DFT results

- trigonal Al₂Ga₆N₇P (space group P3m1, No. 156): MACE-MPA-0 (machine-learned potential) formation energy -0.63 eV/atom
- Zn3Mo2O9 (space group P21/m), Sc substituting for Mo (site 2 of 2), 1 in 4: MS0 (remark: doubtful: the moment doesn't fit the electron count, so bands are partly filled on this k-mesh) net spin magnetisation per cell 1.767 μB, maximum local spin moment 0.511 μB
- RbVN2 (space group Fd-3m): GGA-PBEsol formation energy -0.82 eV/atom
- tetragonal CHfNZr (space group P4mm, No. 99), neutral N-site vacancy (next to 2 Hf and 4 Zr), 48-atom supercell, referenced to the pure elements: HSE06 (remark: doubtful: it includes the strain energy of another functional's geometry) E_form 3.37 eV
- tetragonal Co₃Rh (110) (space group P4/mmm, No. 123), 5.4 Å thick film: r²SCAN DOS within ~0.2 eV of EF 0.906 states/eV per atom, electron spin polarization in an energy window around EF -60.22 %, maximum local spin moment 2.088 μB
- HfNbSeTe3 (space group Pm), neutral Nb vacancy, 24-atom cell: r2SCAN+D3(BJ) average displacement of first-nearest-neighbor atoms away from the defect site -0.028 Å, maximum atomic displacement in the host lattice 0.108 Å
- monoclinic CrN₂W (space group Cm, No. 8), Mo at the Cr position, substituted fraction x = 1/8: HSE12s net spin magnetisation per cell 2.003 μB, maximum local spin moment 3.159 μB
- Ga2NAs (space group R3m), neutral As vacancy, 28-atom cell, from the pure elements: LDA (remark: doubtful: it includes the strain energy of another functional's geometry) E_form 0.47 eV
- MgAg3Zn3 (space group P63/m): r²SCAN cell volume per atom 16.0 Å³ per atom
- tetragonal NbRh₃Ti₂ (110) (space group P4/mmm, No. 123), 4.1 Å thick film: r²SCAN vacuum work function 4.21 eV
- orthorhombic CPtSc₃ (space group Imma, No. 74), neutral Pt-site vacancy, 30-atom supercell, referenced to the pure elements: r²SCAN E_form 3.23 eV
- rhombohedral PtTe (space group R3̄m, No. 166), W at the Pt position, substituted fraction x = 1/14: r2SCAN+rVV10 DOS within ~0.4 eV of EF 0.432 states/eV per atom
- Ba5La3S8 (space group R-3m), Sr substituting for Ba (site 2 of 3), 1 in 10: HSEsol DOS within ~0.4 eV of EF 0.277 states/eV per atom
- hexagonal MgNi₃ (space group P6₃/mmc, No. 194): GGA-PBEsol cell volume per atom 11.7 Å³ per atom
- TiCu2Al (space group Fm-3m), Ge substituting for Ti, 1 in 8: r2SCAN+SOC substitutional energy 1.86 eV
- triclinic ordered KSbSe₀.₅Te₁.₅ (space group P1, No. 1), neutral Se-on-Sb antisite defect (site 1 of 2), 32-atom supercell: GGA-PBEsol (remark: doubtful: the moment doesn't fit the electron count, so bands are partly filled on this k-mesh) net spin magnetisation per cell 0.747 μB, maximum local spin moment 0.128 μB
- monoclinic LaP₄ScY₂ (space group P2/m, No. 10), neutral Sc interstitial, 32-atom supercell: r²SCAN maximum atomic displacement in the host lattice 0.459 Å
- tetragonal ordered Mg₀.₂₅Cd₀.₂₅Zn₀.₅S (space group I4̄2m, No. 121): GGA-PBEsol cell volume per atom 21.3 Å³ per atom
- LiBeAs (space group P63mc), (11-20) surface, 9.6 Å film: GGA-PBEsol electron affinity 3.37 eV
- wolframite-type GaO₄Ta (001), 12.4 Å thick film: SCAN+rVV10 electron affinity 3.79 eV
- hexagonal Al₂As₃Ga (space group P6₃mc, No. 186): PET-OMat-S (machine-learned potential) cell volume per atom 23.6 Å³ per atom
- delafossite AlCuO₂ (space group R3̄m, No. 166), H at the O position, substituted fraction x = 1/14: GGA-PBEsol net spin magnetisation per cell 0.926 μB, maximum local spin moment 0.133 μB
- trigonal ordered Zr₀.₅Ti₀.₅SeTe (space group P3m1, No. 156), neutral Zr-site vacancy, 24-atom supercell: LDA DOS within ~0.4 eV of EF 0.441 states/eV per atom
- trigonal Al₂Ge₂Tb (112̄0) (space group P3̄m1, No. 164), 8.4 Å thick film: GGA-PBEsol vacuum work function 3.88 eV
- cubic Co₈FeS₈ (space group Fm3̄m, No. 225): GGA-PBEsol DOS within ~0.4 eV of EF 0.480 states/eV per atom
- monoclinic AlO₉ScY₄ (space group P2₁/c, No. 14): GGA-PBEsol static k value 16.2
- monoclinic C₃Hf₂Ta₂ (space group C2/m, No. 12): GGA-PBEsol DOS within ~0.4 eV of EF 0.285 states/eV per atom
- orthorhombic Ga₂S₃ (space group Cmc2₁, No. 36), sheet, 2L: GLLB-SC calculated band gap 3.29 eV [lab value: bulk Ga2S3 (Cc): band gap = 2.8 eV]
- AlLiP₂S₆, Pb at the P position in a sheet, substituted fraction x = 1/8: MS0 electron affinity 6.16 eV
- Ca3IrIn3Ge2 (space group P-62m), (10-10) surface, 6.3 Å film: GGA-PBEsol DOS within ~0.2 eV of EF 0.823 states/eV per atom
- orthorhombic CrHf₂N₃ (001) (space group Immm, No. 71), 13.8 Å thick film: PBEsol+DMFT long-time d-shell moment in the paramagnet (maximum over sites) 2.692 μB, max. instantaneous d moment 3.027 μB
- WC-type BRu, vanadium at the Ru position, substituted fraction x = 1/18: HSE06 substitutional energy 1.01 eV